{"formula": "SrPdNi4", "sg": "P-6m2", "xc": "GGA-PBEsol", "bulk modulus [GPa]": 127}
{"formula": "ZnTi3C", "sg": "#221", "xc": "HSE", "bulk modulus [GPa]": 166}
{"formula": "Sn2Pd2Ba", "sg": "#12", "xc": "MACE-MPA-0 (machine-learned potential)", "bulk modulus [GPa]": 51}
{"formula": "HgZnPd4Ca4", "sg": "#12", "xc": "PET-OMat-S (machine-learned potential)", "bulk modulus [GPa]": 60}
{"formula": "Nb4B2SnS", "sg": "#187", "xc": "PET-OMat-S (machine-learned potential)", "bulk modulus [GPa]": 157}
{"formula": "ZnPd2Ta3", "sg": "#99", "xc": "MACE-MPA-0 (machine-learned potential)", "bulk modulus [GPa]": 175}
{"formula": "Zr6Ag3AlIn2", "sg": "Cmmm", "xc": "GGA-PBEsol", "bulk modulus [GPa]": 112}
{"formula": "Cu7FeCo2", "sg": "#6", "xc": "PET-OMat-S (machine-learned potential)", "bulk modulus [GPa]": 150}
{"formula": "CaSrNH", "sg": "#160", "xc": "GGA-PBEsol", "bulk modulus [GPa]": 49}
{"formula": "SnGa2Zn2", "sg": "#164", "xc": "GGA-PBEsol", "bulk modulus [GPa]": 48}
{"formula": "SnInAgO4", "sg": "#82", "xc": "SevenNet-0 (machine-learned potential)", "bulk modulus [GPa]": 48}
{"formula": "RhRbS2", "sg": "#160", "xc": "PET-MAD-S 1.6+D3(BJ) (machine-learned potential)", "bulk modulus [GPa]": 71}